{"compound": "AuNa₂Sb", "space_group": "Cmcm", "method": "PET-OMAD, Reuss's bound at 300 K (on a structure that the potential relaxed and DFT didn't)", "KR (300 K, MLIP) [GPa]": 25}
{"compound": "OsVSb", "space_group": "F4̄3m", "method": "PET-OMat, Reuss's bound at 300 K (on a structure that the potential relaxed and DFT didn't)", "KR (300 K, MLIP) [GPa]": 167}
{"compound": "Bi₂Ba₂KCs", "space_group": "P3̄m1", "method": "a learned potential, Reuss's bound at 300 K, on a structure that the potential relaxed and DFT didn't", "KR (300 K, MLIP) [GPa]": 20.4}
{"compound": "Bi₃PdRh₂Dy₃", "space_group": "P6̄2m", "method": "a learned potential, Reuss's bound at 300 K, on a structure that the potential relaxed and DFT didn't", "KR (300 K, MLIP) [GPa]": 93.6}
{"compound": "Ni₂MoB", "space_group": "Cmcm", "method": "a learned potential, Reuss's bound at 300 K, on a structure that the potential relaxed and DFT didn't", "KR (300 K, MLIP) [GPa]": 259.2}
{"compound": "PtRhRe", "space_group": "Pnma", "method": "a learned potential, Reuss's bound at 300 K, on a structure that the potential relaxed and DFT didn't", "KR (300 K, MLIP) [GPa]": 319.7}
{"compound": "Mn₂CoCuO₆", "space_group": "P1", "method": "PET-OMat, Reuss's bound at 300 K (on a structure that the potential relaxed and DFT didn't)", "KR (300 K, MLIP) [GPa]": 153}
{"compound": "RhZr₆Ge₂", "space_group": "P6̄2m", "method": "a learned potential, Reuss's bound at 300 K, on a structure that the potential relaxed and DFT didn't", "KR (300 K, MLIP) [GPa]": 125}
{"compound": "thorite (ThSiO₄)", "method": "PET-MAD, Reuss's bound at 300 K (on a structure that the potential relaxed and DFT didn't)", "KR (300 K, MLIP) [GPa]": 161}
{"compound": "AlWHf", "space_group": "Imma", "method": "a learned potential, Reuss's bound at 300 K, on a structure that the potential relaxed and DFT didn't", "KR (300 K, MLIP) [GPa]": 166.1}
{"compound": "Co8Al3B6", "space_group": "Cmmm", "method": "a learned potential, Reuss's bound at 300 K, on a structure that the potential relaxed and DFT didn't", "KR (300 K, MLIP) [GPa]": 210.5}
{"compound": "Sc₄NaP₄", "space_group": "P4/nmm", "method": "a learned potential, Reuss's bound at 300 K, on a structure that the potential relaxed and DFT didn't", "KR (300 K, MLIP) [GPa]": 53}
{"compound": "Hf₂O", "space_group": "P3̄m1", "method": "PET-OMAD, Reuss's bound at 300 K (on a structure that the potential relaxed and DFT didn't)", "KR (300 K, MLIP) [GPa]": 165}
{"compound": "Os₂PrB₂", "space_group": "Fddd", "method": "PET-OMat, Reuss's bound at 300 K (on a structure that the potential relaxed and DFT didn't)", "KR (300 K, MLIP) [GPa]": 172}
{"compound": "Sn₃Mo₂Sc₃Si", "space_group": "P6₃/mcm", "method": "a learned potential, Reuss's bound at 300 K, on a structure that the potential relaxed and DFT didn't", "KR (300 K, MLIP) [GPa]": 117.3}
{"compound": "BaLa2O4", "space_group": "Fd-3m", "method": "a learned potential, Reuss's bound at 300 K, on a structure that the potential relaxed and DFT didn't", "KR (300 K, MLIP) [GPa]": 93.9}
{"compound": "In₃Hg₄Pd₂Pr", "space_group": "I4/mmm", "method": "a learned potential, Reuss's bound at 300 K, on a structure that the potential relaxed and DFT didn't", "KR (300 K, MLIP) [GPa]": 75.8}
{"compound": "Dy₂Si₂As", "space_group": "P6₃/mmc", "method": "PET-OMat, Reuss's bound at 300 K (on a structure that the potential relaxed and DFT didn't)", "KR (300 K, MLIP) [GPa]": 83}
{"compound": "Zr₂HfNaN₄", "space_group": "Cmmm", "method": "a learned potential, Reuss's bound at 300 K, on a structure that the potential relaxed and DFT didn't", "KR (300 K, MLIP) [GPa]": 208.6}
{"compound": "Pd₄HoGe₃", "space_group": "P4/mmm", "method": "a learned potential, Reuss's bound at 300 K, on a structure that the potential relaxed and DFT didn't", "KR (300 K, MLIP) [GPa]": 130.2}
{"compound": "La7Lu", "space_group": "Fm-3m", "method": "a learned potential, Reuss's bound at 300 K, on a structure that the potential relaxed and DFT didn't", "KR (300 K, MLIP) [GPa]": 30.5}
{"compound": "Mg₄AgK₃F₁₂", "space_group": "Im3̄m", "method": "a learned potential, Reuss's bound at 300 K, on a structure that the potential relaxed and DFT didn't", "KR (300 K, MLIP) [GPa]": 76.4}
{"compound": "AlTc₂Ti", "space_group": "Fm3̄m", "method": "PET-OMAD, Reuss's bound at 300 K (on a structure that the potential relaxed and DFT didn't)", "KR (300 K, MLIP) [GPa]": 193}
{"compound": "SnNb₄B₂S", "space_group": "P6̄m2", "method": "PET-OMat, Reuss's bound at 300 K (on a structure that the potential relaxed and DFT didn't)", "KR (300 K, MLIP) [GPa]": 156}
{"compound": "Zr₂HfS", "space_group": "P6̄m2", "method": "PET-OMAD, Reuss's bound at 300 K (on a structure that the potential relaxed and DFT didn't)", "KR (300 K, MLIP) [GPa]": 101}
{"compound": "Zn₂Cd₂PdPr", "space_group": "Amm2", "method": "a learned potential, Reuss's bound at 300 K, on a structure that the potential relaxed and DFT didn't", "KR (300 K, MLIP) [GPa]": 80.7}
{"compound": "LuFeB2", "space_group": "Pnma", "method": "a learned potential, Reuss's bound at 300 K, on a structure that the potential relaxed and DFT didn't", "KR (300 K, MLIP) [GPa]": 157.2}
{"compound": "La3Tl4Ge", "space_group": "I4/mcm", "method": "a learned potential, Reuss's bound at 300 K, on a structure that the potential relaxed and DFT didn't", "KR (300 K, MLIP) [GPa]": 61.4}
{"compound": "Au₄BaSi", "space_group": "P6/mmm", "method": "a learned potential, Reuss's bound at 300 K, on a structure that the potential relaxed and DFT didn't", "KR (300 K, MLIP) [GPa]": 90.3}
{"compound": "Cu₂S", "space_group": "Pbcm", "method": "a learned potential, Reuss's bound at 300 K, on a structure that the potential relaxed and DFT didn't", "KR (300 K, MLIP) [GPa]": 38.9}
{"compound": "TcMgSi", "space_group": "P4/nmm", "method": "a learned potential, Reuss's bound at 300 K, on a structure that the potential relaxed and DFT didn't", "KR (300 K, MLIP) [GPa]": 112.3}
{"compound": "PbTi₂C MAX phase", "method": "a learned potential, Reuss's bound at 300 K, on a structure that the potential relaxed and DFT didn't", "KR (300 K, MLIP) [GPa]": 126.9}